Simulation summary

With HSE12s, we obtain for the neutral Pt vacancy (site 1 of 3) in Ga<sub>3</sub>Pt<sub>4</sub>SbSr<sub>2</sub> in P-4m2 (supercell size: 30 atoms) a density of states N(E) averaged over approximately E<sub>F</sub> ± 0.4 eV of 0.316 states/eV per atom. With HLE16, we obtain for the (001) face of F<sub>4</sub>Tl<sub>2</sub>Zn in I4/mmm (film thickness 13.8 Å) an electron affinity χ of 1.8 eV. With PBEsol, we obtain for AsInSeZn in R3m an elastic stiffness constant C<sub>44</sub> of 22.75 GPa, a Poisson's ratio ν<sub>H</sub> in the Hill approximation of 0.304, a polycrystalline longitudinal sound velocity of 4.113 km/s, a transverse wave speed c<sub>T</sub> in a polycrystalline solid of 2.181 km/s and a Θ<sub>D</sub> (elastic) of 246.8 K. With r2SCAN, we obtain for a Co substitutional on Ni in Ba<sub>6</sub>CuNi in P-31c (1-in-4 replacement) a substitutional energy of 1.2 eV. Calculations on a neutral Hf vacancy (site 1 of 2) in Hf4InTe8 in R-3m (26-atom cell) with HSE06 yield a density of states N(E) averaged over approximately E<sub>F</sub> ± 0.4 eV of 0.228 states/eV per atom. Calculations on As<sub>2</sub>BiLi<sub>12</sub>P in Imm2 with SevenNet-0 (machine-learned potential) yield a heat of formation of -0.6 eV atom⁻¹. Calculations on the (100) surface of SrAu3Si2 in C2/m (7.3 Å film) with HISS yield a computed energy gap of 0.0 eV. Calculations on a Ge substitutional on N (5-fold site) in IN<sub>3</sub>Rb<sub>2</sub> in P4/mbm (1-in-12 replacement) with r2SCAN0 yield a computed energy of the lowest unoccupied state relative to the highest occupied state of 1.948 eV, a cell spin magnetic moment of 1 Bohr magnetons and a max. atomic spin moment m<sub>s</sub> of 0.132 Bohr magnetons. With AM05, we obtain for Ga<sub>2</sub>GeLaPd in C2 a density of states N(E) averaged over approximately E<sub>F</sub> ± 0.4 eV of 0.276 states/eV per atom. With HSE06, we obtain for the (010) face of InPt<sub>2</sub>SbSr in P2<sub>1</sub>/m (film thickness 9.0 Å) a density of states N(E) averaged over approximately E<sub>F</sub> ± 0.2 eV of 0.414 states/eV per atom. With LMBJ, we obtain for sulfur trioxide in P2<sub>1</sub>/c a computed largest eigenvalue gap in the neighborhood of the Fermi level of 8.117 eV and a computed energy of the lowest unoccupied state relative to the highest occupied state of 8.117 eV. Calculations on Ta substituting for Nb in K2NbSnO6 in Fm-3m (1 in 4) with PBEsol yield a density of states N(E) averaged over approximately E<sub>F</sub> ± 0.4 eV of 0.494 states/eV per atom. Calculations on CuAu-I-type MnPt with HSEsol yield a density of states N(E) averaged over approximately E<sub>F</sub> ± 0.4 eV of 0.284 states/eV per atom and a max. atomic spin moment m<sub>s</sub> of 4.240 Bohr magnetons. As measured, it has an ordered moment of 4.3 μB (tetragonal, for Mn, 290 K). Calculations on strontium metatantalate in P-31m with r2SCAN+D3(BJ)-ATM yield a computed energy gap of 4.9 eV. In experiments on SrTa2O6 (phase not stated), the band gap is 4.4 eV (powder). With r2SCAN, we obtain for the (100) surface of CoCuAl in P21/m (3.8 Å film) a workfunction of 4.4 eV. With r2SCAN, we obtain for the neutral Ga vacancy (site 1 of 6) in AsGa<sub>6</sub>P<sub>3</sub>Sb<sub>2</sub> in P3m1 (36 atoms per supercell, pure elements as reference) (remark: doubtful) a formation enthalpy of 2.5 eV.